Simulation summary

## Ga7Al3 (P-1)
r2SCAN results
plasma frequency: 7.62 eV
root-mean-square Fermi velocity: 11.1 ×10⁵ m/s
ρλ: 10.1 ×10⁻¹⁶ Ω m²
minimum unscreened plasma frequency: 7.35 eV
Drude plasma energy (maximum over directions): 7.93 eV
ρλ product along the best axis: 9.49 ×10⁻¹⁶ Ω m²